DFT results

Sn3Sb5 (space group P-3m1) | r2SCAN | cell volume per atom: 31.3 Å³ per atom
tetragonal CaN4 (space group #127) | r2SCAN | calculated E_g: 0.00 eV
monoclinic HgAlS2 (space group #14) | r2SCAN | ε_∞ (r2SCAN): 6.18
Zr2CS (space group R-3m) | r2SCAN | volumetric mass density: 6.01 g/cm^3 | E_hull (compound itself excluded from the hull): 70 meV/atom | cohesion energy: 6.97 eV atom⁻¹ | DOS at E_F: 0.32 per eV per atom; vs measured: Zr2CS (P63/mmc): density 6.2 g/cm³ (theoretical density from lattice parameters)